According to r²SCAN, Ca6AgIn2 (P42/mnm) has a second-order elastic constant C11 of 51.3 GPa, a second-order elastic constant C12 of 19.3 GPa, a second-order elastic constant C13 of 16.4 GPa, a second-order elastic constant C33 of 63.8 GPa, a second-order elastic constant C44 of 24.3 GPa and a second-order elastic constant C66 of 18.1 GPa.
According to r2SCAN shifted to the HSE06 gap, Ga6Ba4O12S (I-43m, No. 217) has an energy at which direct absorption first reaches 10 per micrometre of 5.18 eV, an α at 589 nm (direct transitions only) of 0.00 per μm and a limiting efficiency of a 0.5-micrometre-thick solar cell based on the direct absorption spectrum of 0.7 %.
At the r²SCAN level, lithium hexafluorotantalate (LiTaF6) (R-3, No. 148) shows a 5d orbital population per Ta atom (occupied states) of 2.0, a DOS-weighted average of E − E_VBM over occupied Ta 5d states of -2.70 eV, a 2p orbital population per F atom (occupied states) of 5.5 and a DOS-weighted average of E − E_VBM over occupied F 2p states of -1.24 eV.
At the r2SCAN+rVV10 level, Cs2Li2PaTe4 (C2/m) shows an average Bader charge of Cs of 0.77 e, an average Bader charge of Li of 0.87 e, an average Bader charge of Pa of 1.93 e and an average Bader charge of Te of -1.30 e.
According to r²SCAN, Cu7Ag intermetallic (Pmmm, No. 47) has a volume of 12.2 Å3/atom.
According to r²SCAN, Y4AuZn2Al intermetallic (R-3m, No. 166) has an average QTAIM atomic volume of Y of 17.0 Å³, an average QTAIM atomic volume of Au of 33.9 Å³, an average QTAIM atomic volume of Zn of 25.9 Å³ and an average QTAIM atomic volume of Al of 30.3 Å³.
At the r²SCAN level, Mg2Pt5Ga intermetallic (Pbam, No. 55) shows an interband imaginary permittivity ε″ at 3 eV of 12 and an interband imaginary permittivity ε″ at 5 eV of 6.7.
At the r²SCAN level, the lanthanum cobalt germanide LaCo9Ge4 (I4/mcm, No. 140) shows a magnetic moment per atom of 0.95 μ_B/atom.
According to r²SCAN, Sc2Co17 intermetallic (R-3m, No. 166) has a m(Sc) of -0.41 Bohr magnetons.
According to HSE06, the lithium thallium tin sulfide LiTlSnS2 (C2/m, No. 12) has a theoretical minimum direct energy gap of 0.93 eV, a theoretical Eg^SOC of 0.78 eV and a theoretical Eg^dir (with SOC) of 0.84 eV.
According to r²SCAN, Ca2Ag3Al2 intermetallic (C2/m, No. 12) has an interband imaginary permittivity ε″ at 0.5 eV of 77, an interband imaginary permittivity ε″ at 0.75 eV of 56, an interband imaginary permittivity ε″ at 1 eV of 43, an interband imaginary permittivity ε″ at 1.25 eV of 25, an interband imaginary permittivity ε″ at 1.5 eV of 15 and an interband imaginary permittivity ε″ at 2 eV of 10.
At the r²SCAN level, SrRu2B2 (I4/mmm) shows a reflectance (λ = 450 nm) of 34 %, a reflectance (λ = 550 nm) of 37 %, a reflectance (λ = 633 nm) of 35 % and a reflectance (λ = 650 nm) of 35 %.